DFT results

TiMo₅N₆ (space group I4/mmm, tetragonal) by vdW-DF-C09 (remark: doubtful: it includes the strain energy of another functional's geometry) -> energy of mixing from MoN and TiN in the Pm-3m structure -32.93 meV/atom
Ti₅MoN₆ (space group I4/mmm, tetragonal) by LDA (remark: doubtful: it includes the strain energy of another functional's geometry) -> energy of mixing from MoN and TiN in the Pm-3m structure -13.46 meV/atom